Computed values

Crystal; Symmetry; Functional; Result
B2Fe5MnNb2; #127; r²SCAN; "Bader partial charge averaged over Nb sites 1.20 e; Bader partial charge averaged over Mn sites 0.23 e; Bader partial charge averaged over Fe sites -0.20 e; Bader partial charge averaged over B sites -0.83 e"
AsHfNb2; #63; r²SCAN; "Bader partial charge averaged over Hf sites 1.16 e; Bader partial charge averaged over Nb sites 0.24 e; Bader partial charge averaged over As sites -1.65 e"
Bi3Se4; C2/m; r2SCAN+rVV10; "Bader partial charge averaged over Bi sites 1.02 e; Bader partial charge averaged over Se sites -0.76 e"
FLaS; #194; r²SCAN; "Bader partial charge averaged over La sites 2.12 e; Bader partial charge averaged over S sites -1.31 e; Bader partial charge averaged over F sites -0.81 e"
BiIn2Sn; #99; r2SCAN+rVV10; "Bader partial charge averaged over In sites 0.05 e; Bader partial charge averaged over Sn sites -0.02 e; Bader partial charge averaged over Bi sites -0.09 e"
Fe4Co5; I4/mmm; r²SCAN; "Bader partial charge averaged over Fe sites 0.19 e; Bader partial charge averaged over Co sites -0.15 e"
Sn2V; #70; r²SCAN; "Bader partial charge averaged over V sites 0.64 e; Bader partial charge averaged over Sn sites -0.32 e"
Co3La4O12Ru; #2; r2SCAN+U; "Bader partial charge averaged over La sites 2.16 e; Bader partial charge averaged over Co sites 1.45 e; Bader partial charge averaged over Ru sites 2.06 e; Bader partial charge averaged over O sites -1.25 e"
Ti3Rh2Pt; P4/mmm; r²SCAN; "Bader partial charge averaged over Ti sites 1.41 e; Bader partial charge averaged over Rh sites -1.41 e; Bader partial charge averaged over Pt sites -1.42 e"
CrNi9Al2; P4/mmm; r²SCAN; "Bader partial charge averaged over Cr sites 0.87 e; Bader partial charge averaged over Ni sites -0.55 e; Bader partial charge averaged over Al sites 2.04 e"
Sr2ScPt4Zn3; P-4m2; r²SCAN; "Bader partial charge averaged over Sr sites 1.41 e; Bader partial charge averaged over Sc sites 1.59 e; Bader partial charge averaged over Pt sites -1.27 e; Bader partial charge averaged over Zn sites 0.22 e"
Ba2O8Ti3; #12; r²SCAN; "Bader partial charge averaged over Ba sites 1.62 e; Bader partial charge averaged over Ti sites 2.32 e; Bader partial charge averaged over O sites -1.27 e"
BaGaZn; #2; r²SCAN; "Bader partial charge averaged over Ba sites 1.21 e; Bader partial charge averaged over Zn sites -0.51 e; Bader partial charge averaged over Ga sites -0.70 e"
C8H12CuN6O8; #14; r2SCAN+rVV10; "Bader partial charge averaged over Cu sites 1.24 e; Bader partial charge averaged over C sites 0.57 e; Bader partial charge averaged over O sites -0.75 e; Bader partial charge averaged over N sites -0.59 e; Bader partial charge averaged over H sites 0.31 e"
CoMn2O4Si; #8; r2SCAN+U; "Bader partial charge averaged over Co sites 0.46 e; Bader partial charge averaged over Mn sites 1.30 e; Bader partial charge averaged over Si sites 3.30 e; Bader partial charge averaged over O sites -1.59 e"
BiCrO4; P2/c; r2SCAN+U+rVV10; "Bader partial charge averaged over Bi sites 2.12 e; Bader partial charge averaged over Cr sites 2.10 e; Bader partial charge averaged over O sites -1.05 e"